DFT results

Formula; Functional; Remark; Result
cubic YPd3(110) deposited on cubic Mg2Ge(110), coincidence cell 3; r2SCAN+rVV10; this method failed a lab check: work of separation; work per unit area to separate the interface into two free surfaces 2.84 J/m^2
cubic Bi4Si3O12(110) deposited on cubic ZrO2(110); r2SCAN+rVV10; -; "work per unit area to separate the interface into two free surfaces 1.56 J/m^2; shortest interfacial contact distance 2.05 Å; interfacial dipole 1.31 eV"
cubic LaZn(110) deposited on chalcopyrite AgInTe2(110); r2SCAN+rVV10; this method failed a lab check: work of separation; work per unit area to separate the interface into two free surfaces 1.81 J/m^2
hexagonal NbN(10-10) deposited on rhombohedral B6As(10-11); r2SCAN+rVV10; this method failed a lab check: work of separation; work per unit area to separate the interface into two free surfaces 1.82 J/m^2
fcc Al(111) deposited on tetragonal MoO2(101); r2SCAN+rVV10; -; "work per unit area to separate the interface into two free surfaces 2.12 J/m^2; shortest interfacial contact distance 1.83 Å"
F-43m ZnTe(110) on P21/c HfO2(10-1); r2SCAN+rVV10; -; "work per unit area to separate the interface into two free surfaces 0.489 J/m^2; shortest interfacial contact distance 1.94 Å; interfacial dipole 0.116 eV"
Pm-3n Nb3Pt(110) on Fm-3m Cu(110), fit 2; r2SCAN+rVV10; -; "work per unit area to separate the interface into two free surfaces 4.46 J/m^2; shortest interfacial contact distance 2.54 Å; work function of Nb3Pt minus that of Cu -0.363 eV"
hexagonal VB2(10-11) deposited on tetragonal AlInAs2(100) [zincblende (110)]; r2SCAN+rVV10; this method failed a lab check: work of separation; work per unit area to separate the interface into two free surfaces 1.53 J/m^2
cubic Rb2SnCl6(110) deposited on cubic GaAs(110); r2SCAN+rVV10; -; "work per unit area to separate the interface into two free surfaces 0.364 J/m^2; shortest interfacial contact distance 2.25 Å; interfacial dipole -0.0154 eV"
rhombohedral LaCuO3(10-14) deposited on cubic Ge(110); r2SCAN+rVV10; this method failed a lab check: work of separation; work per unit area to separate the interface into two free surfaces 2.98 J/m^2
I4/mmm SnF4(001) on Pnma CsPbBr3(010); r2SCAN+rVV10; -; "work per unit area to separate the interface into two free surfaces 0.269 J/m^2; shortest interfacial contact distance 3.28 Å; interfacial dipole 2.21 eV"
Pm-3m HoMg(110) on Pm-3m Ca3SnO(110); r2SCAN+rVV10; this method failed a lab check: work of separation; work per unit area to separate the interface into two free surfaces 1.01 J/m^2
Ni(001)/LiCl(001) stack; r2SCAN+rVV10; this method failed a lab check: a work of adhesion's change between two substrates; "reversible work per unit area to separate the interface into two free surfaces 0.550 J/m^2; adhesion work (no more than twice the surface energy of the metal) 0.554 J/m^2; contact angle (CA) 144 degrees"
Fd-3m LaRh2(100) on Fm-3m Cu(100); r2SCAN+rVV10; -; "work per unit area to separate the interface into two free surfaces 2.80 J/m^2; shortest interfacial contact distance 2.39 Å; work function of LaRh2 minus that of Cu -0.623 eV"
P4/mmm NbIr(101) on Fm-3m LaSb(100); r2SCAN+rVV10; -; "work per unit area to separate the interface into two free surfaces 2.33 J/m^2; shortest interfacial contact distance 2.80 Å; work function of NbIr minus that of LaSb 0.392 eV"
tetragonal Nb5Se4(110) deposited on orthorhombic Al2TiO5(011); r2SCAN+rVV10; this method failed a lab check: work of separation; work per unit area to separate the interface into two free surfaces 0.751 J/m^2
rhombohedral YOF(0001) deposited on hexagonal WS2(0001); r2SCAN+rVV10; -; "work per unit area to separate the interface into two free surfaces 0.276 J/m^2; shortest interfacial contact distance 3.00 Å; interfacial dipole 0.0278 eV"
R-3c Ga2O3(01-12) on Fm-3m ZrO2(110); r2SCAN+rVV10; -; "work per unit area to separate the interface into two free surfaces 2.02 J/m^2; shortest interfacial contact distance 1.88 Å; interfacial dipole 0.977 eV"
fcc Au(110) deposited on hexagonal In2Se3(10-10); r2SCAN+rVV10; this method failed a lab check: work of separation; work per unit area to separate the interface into two free surfaces 1.12 J/m^2
V(110)/Nb2C(01−12) stack; r2SCAN+rVV10; -; "reversible work per unit area to separate the interface into two free surfaces 4.25 J/m^2; adhesion work (no more than twice the surface energy of the metal) 4.25 J/m^2; contact angle (CA) 63.0 degrees; equilibrium interface separation d_eq 1.68 Å"
Im-3m Li(111) on Pmmn Cu3Al(001); r2SCAN+rVV10; -; "work per unit area to separate the interface into two free surfaces 2.00 J/m^2; shortest interfacial contact distance 2.35 Å; work function of Li minus that of Cu3Al -1.96 eV"
hexagonal TiB2(0001) deposited on tetragonal TiAl3(001), coincidence cell 3; r2SCAN+rVV10; -; "work per unit area to separate the interface into two free surfaces 5.51 J/m^2; shortest interfacial contact distance 2.24 Å; work function of TiB2 minus that of TiAl3 1.83 eV"
fluorite-type NiSi2(111) deposited on monoclinic Nb2O5(111); r2SCAN+rVV10; this method failed a lab check: work of separation; work per unit area to separate the interface into two free surfaces 1.07 J/m^2
tetragonal MgF2(100) deposited on cubic SnTe(100); r2SCAN+rVV10; -; "work per unit area to separate the interface into two free surfaces 0.317 J/m^2; shortest interfacial contact distance 2.79 Å; interfacial dipole 0.218 eV"